First-principles data

Within r2SCAN-D4/SMD//B3LYP-D4, the rupture of the Si–N linkage of Si(NHSiH$_{3}$)$_{2}$(NH$_{2}$)-NH$_{2}$, a molecular model of silicon nitride, by HF together with HCl in aqueous medium (3 more waters included explicitly, 1 mol dm⁻³ etchant with its components already associated, proceeds associatively, not by the lowest path found) (remark: this method missed its lab check; ωB97M-V's Si-N barriers are far below those from measured etch rates) is found to have a Δ‡G at 25 °C (greatest increase from the reactants or any preceding local minimum) of 39.8 kJ/mol.

Within DD-r2SCAN, Os$_\text{Ti}$ in rutile (titanium dioxide) (total magnetization (μB): 2 for q = 0, 1 for q = -1) (remark: depends on the cell's size; such values missed their lab check) is found to have a vertical emission energy for radiative electron capture at charge state 0 of 0.10 eV and an optical ionization energy (vertical) for electron detrapping from charge -1 of 1.30 eV.

SiF$_{2}$CH$_{3}$(ads) → SiFCH$_{3}$(ads) + F(ads) on clean Si-terminated ZrSi$_{2}$(021), axes c < a < b was studied in RPBE//rev-vdW-DF2 (remark: not checked against measurements), where its Δ$_{r}$E for separately adsorbed species equals 0.08 eV.

Within r2SCAN, arsenic on the aluminum site near the interface of Al$_{2}$O$_{3}$ on cation-terminated In$_{0.5}$Ga$_{0.5}$As(001) (2.1 Å into the amorphous Al2O3 from interface 1, the upper cation-terminated (001) face of In0.5Ga0.5As against Al2O3, at a site bonded to 6 O) (remark: one site in one model; one charge is only metastable; the same calculation in HSE06 missed its lab check) is found to have a Fermi level position above the In$_{0.5}$Ga$_{0.5}$As VBM where the stable charge state changes between +2 and +1 of 0.33 eV.

Within r2SCAN+rVV10//rev-vdW-DF2, an adlayer of NH$_{2}$ on the Al-terminated (100) surface of NiAl (slab area 1.0 × 10⁻¹⁴ cm² per cell) (remark: not checked against measurements; a forced packing, past saturation) is found to have an E$_{f}$ per adsorbate at 16.1 nm⁻² (average, referenced to NH$_{3}$(g) and H$_{2}$(g)) of -0.28 eV.

the metathesis reaction SiF$_{3}$CH$_{3}$ + Al(CH$_{3}$)$_{3}$ → SiF$_{2}$(CH$_{3}$)$_{2}$ + Al(CH$_{3}$)$_{2}$F in the gas phase was studied in ωB97X-D3(BJ), where its r_Si–C (new bond in product 1) equals 1.85 Å, its BO_Mayer(Si–C) of the new bond in product 1 equals 1.15, its Hirshfeld stockholder charge on the first product's silicon atom equals 0.52 e, its length of the newly formed Al–F bond in the second product equals 1.67 Å, its Mayer bond order of the second product's new aluminum–fluorine bond equals 1.06 and its net charge on Al in the second product from Hirshfeld population analysis equals 0.65 e.

the gas-phase reaction Hf(N(CH3)2)4 + Si(NH2)4 → Hf(N(CH3)2)3(NH2) + Si(NH2)3(N(CH3)2) (second reactant: a molecular model of an amino group; surface modeled: silicon nitride) was studied in PBE0-D3(BJ)//ωB97X-D3(BJ) (remark: not checked against measurements), where its reaction enthalpy ΔH$_{r}$ (298 K) equals 7.9 kJ/mol.

Within TASK on r2SCAN geometries, AlN:Ge (P6_3mc, N_Ge = 6.7×10²⁰ cm⁻³, substitutional on 1.39% of the Al sublattice) (periodic charge-neutral doping, pristine r2SCAN lattice constants, SOC not included) (remark: not checked against measurements) is found to have a calculated mean energy of the minority-spin Ge s level in the gap (above the valence band edge) of 5.29 eV, a calculated bottom of the minority-spin Ge s level in the gap (above the valence band edge) of 5.14 eV, a calculated top of the minority-spin Ge s level in the gap (above the valence band edge) of 5.34 eV, a filling of the minority-spin Ge s level in the gap of 0.0 % and a share on Ge of the minority-spin Ge s level in the gap of 36 %.

Within PBEsol on r2SCAN+rVV10 geometries, a CaTiO$_{3}$–CaZrO$_{3}$ perovskite superlattice with (110) orientation (1/1 cation-layer repeat, stress σ = 0, SG P21/c, axes a$_{pc}$ ≤ b$_{pc}$) (remark: not checked against measurements) is found to have a mean Born dynamical charge of calcium in the a direction of 2.47 e, a mean calcium dynamical effective charge along the b axis of 2.41 e, a mean Ca Born charge Z* parallel to the c axis of 2.43 e, a mean Born dynamical charge of zirconium in the a direction of 6.14 e, a mean zirconium dynamical effective charge along the b axis of 6.26 e and a mean Zr Born charge Z* parallel to the c axis of 5.79 e.

Within HSE06 on r2SCAN geometries, an O atom (bonded to 2 Ga and 1 Zn; 3.98 Å from the defect) at an O vacancy (charge 0; the missing O was bonded to 1 In and 2 Ga; nearest metals Ga at 1.3 Å, In at 1.9 Å, Ga at 2.0 Å, Zn at 3.3 Å and Ga at 3.4 Å) in a-InGaZnO (In:Ga:Zn = 1:4:1) (remark: such values missed their lab check; a learned potential made the glass) is found to have a ¹⁷O NMR quadrupolar coupling parameter C_Q of 5.73 MHz.

Within TASK, an N-decorated O vacancy near the SiO$_{2}$/Si(001) interface in model 3 (distance from interface 1 into the Si: 0.3 Å) (remark: one site in one model; a metastable level in HSE06; the same calculation in HSE06 missed its lab check) is found to have a 0/-1 trap level above the silicon valence band edge of 0.15 eV.

Within r2SCAN+rVV10//rev-vdW-DF2, the reaction SiBr2* → SiBr* + Br* on Si-terminated HfSi(210) (axes b < c < a) (remark: the same calculation in rev-vdW-DF2 missed its lab check) is found to have an activation barrier relative to the adsorbed reactant of 0.15 eV and an E$_{TS}$ relative to the gas-phase reactant of -2.93 eV.

The band of the Mo-Cl stretch of Cl bonded to Mo (mixed with the torsion of OH bonded to Si; skeletal bend at Mo bonded to Cl and three O; one mode per cell) at the reacting site after the step O-H* + MoO2Cl2 → O-MoO2Cl* + HCl on Si(111), with one OH on each top Si atom (1.2 nm² cell) was studied in PBEsol (remark: an idealized termination; the product may have lower forms), where its average bond length for the stretching mode equals 2.240 Å.

Within DD-r2SCAN, tin-site vanadium in rutile tin dioxide (P4$_{2}$/mnm) (total magnetization (μB): 0 for q = +1, 1 for q = 0) (remark: such values missed their lab check) is found to have a free-to-bound emission linewidth at 0 K (electron capture in charge state +1) of 0.57 eV.

Within optB88-vdW//rev-vdW-DF2, SiH$_{3}$CH$_{3}$ on the Si-terminated (111) surface of NiSi$_{2}$ precovered with 15.6 Ni/nm² (slab area 1.15 × 10⁻¹⁴ cm² per cell) (remark: the same calculation in rev-vdW-DF2 missed its lab check on clean surfaces) is found to have an adsorption energy ΔE$_{ads}$ (exothermic negative) of -1.39 eV.

As$_\text{La}$ in rhombohedral lanthanum aluminate (R$\bar{3}$c) was studied in DD-RSH-CAM, where its nearest-neighbour As–O distance, charge state +2 equals 1.76 Å, its As displacement from the ideal lattice site, charge state +2 equals 1.20 Å, its nearest-neighbour As–O distance, charge state 0 equals 1.83 Å, its As displacement from the ideal lattice site, charge state 0 equals 0.77 Å, its nearest-neighbour As–O distance, charge state -1 equals 1.87 Å and its As displacement from the ideal lattice site, charge state -1 equals 0.45 Å.